Calculated properties

## Ti₅Si₂Bi [Fmmm], Al_Si center, 1 in 8
PET-OMat-S (machine-learned potential) results
substitution energy: 1.39 eV

## SnSi₂ [P2/m], Si_Sn× center (next to 2 Si and 2 Sn), 24-atom cell, Sn-rich
DFT (LDA) results
remark: doubtful: it includes the strain energy of another functional's geometry
E_f: -0.23 eV

## ordered GeS₀.₅Se₁.₅ [Cm], As_Se center (site 3 of 3), 8.33% As
r2SCAN+D3(BJ) results
unit cell dimension a: 10.95 Å
lattice parameter b: 6.065 Å
c lattice constant: 6.042 Å
mean distance between the dopant and its 2 nearest neighbours: 2.431 Å
volume change per atom: -0.731 %

## Al₄PdNi₃ [R3]
MACE-MPA-0 (machine-learned potential) results
mean atomic volume: 12.9 Å³ per atom

## H₂FePO₅ [C2/c]
hybrid DFT (HSE06) results
remark: not the ground state
unit cell dimension a: 6.655 Å
lattice parameter b: 7.840 Å
c lattice constant: 7.441 Å
conventional unit cell angle β: 113.8 degrees

## ZrSn₂F₈ [C2/m], Bi_Sn center, 1 in 6
hybrid DFT (HSE06) results
remark: doubtful: it includes the strain energy of another functional's geometry
substitution energy: 1.58 eV

## V₂CaO₅ [Pmmn]
hybrid DFT (HSE06) results
remark: not the ground state
calculated E_gap (HOMO-LUMO): 3.112 eV
maximum site-projected spin moment: 0.787 μB

## (010) Cu₄Ag₅ surface [Fmmm], 4.0 Å film
hybrid DFT (HSE06) results
remark: doubtful: it includes the strain energy of another functional's geometry
surface formation energy: 1.01 J/m²

## Sr2ZrO4 [Pbam]
DFT (r2SCAN) results
mean atomic volume: 15.0 Å³ per atom

## (100) Ir₂CaSiGe surface [I4mm], 4.1 Å film
DFT (LDA) results
E_vac − EF: 4.60 eV

## ordered Mg₀.₂₅Zn₀.₇₅S₀.₅Se₀.₅ [P3m1], Znᵢ× center, 64-atom cell
DFT-PBEsol results
remark: doubtful
net spin magnetisation per cell: 0.220 μB
maximum site-projected spin moment: 0.065 μB

## (010) Mo₆TaTi₂ surface [C2/m], 19.8 Å film
rMS-RPBEl results
density of states within about 0.2 eV of the Fermi energy: 0.899 states/eV per atom